Calculated properties

| crystal | case | method | result |
|---|---|---|---|
| HfSeTe | 2D slab, biaxial in-plane strain ε = +3% | RPBE | ionization potential 5.00 eV |
| cristobalite-type BO4P | -0.5% strain applied along the [100] axis | DFT (PBE) | mean electron mass 0.58 electron masses |